First-principles data

MgYIr2In2 (P-3m1) by BLYP => density of states within about 0.2 eV of the Fermi energy 0.428 states/eV per atom
ordered Mg0.2Hg0.8Se0.2Te0.8 (Imm2), under an applied pressure of 1 GPa by DFT (PBEsol) (remark: without LO-TO splitting) => highest optical phonon frequency at Γ 276 cm⁻¹
tetragonal AgGaS2 by r2SCAN meta-GGA => ΔHf -0.64 eV/atom [observed: formation enthalpy = -302.8 kJ/mol (298 K, EMF)]
GeAsSe (Pnna), +2.25% [010] uniaxial strain, lateral dimensions fixed by rVV10 => lowest zone-center optical phonon frequency (negative if imaginary) 22.25 cm⁻¹